Formula	Symmetry	Method	Result
Pt3NiW2	Pm	r²SCAN	ΔEf -0.27 eV/atom
MnAs2O6	P-31m	r²SCAN	bulk modulus B 155 GPa
Zn7Hf3Sr2	P3m1	r2SCAN+rVV10	D_calc 7.30 g/cm³; E_coh 3.19 eV/atom
CsBaH3	Pnma	r²SCAN	net magnetic moment μ 0.00 μB/atom